According to SevenNet-0 (machine-learned potential), K$_2$Ba$_2$GaBO$_6$ (No. 8) (remark: doubtful: the cell and its end members may not have kept one structure) has an excess enthalpy over a mechanical mixture of C2/m KBaBO$_3$ and C2/m KBaGaO$_3$ of 25.29 meV atom⁻¹.